DFT results

rhombohedral WMo intermetallic (space group R$\bar{3}$m)
functional: r2SCAN
formation energy from the elements: 0.4 eV/atom

tetragonal TiSi$_{3}$O$_{8}$ (space group I$\bar{4}$2d), I212121 ordering
functional: MACE-MPA-0 (machine-learned potential)
formation energy from the elements: -3.0 eV/atom

Ga4PAs2Sb (space group Amm2)
functional: SevenNet-l3i5+D3(BJ) (machine-learned potential)
formation energy from the elements: -0.3 eV/atom

orthorhombic zirconium hafnium silicide ZrHfSi$_{2}$ (space group Pmmm)
functional: PW91
remark: doubtful: it includes the strain energy of another functional's geometry
formation energy from the elements: -0.5 eV/atom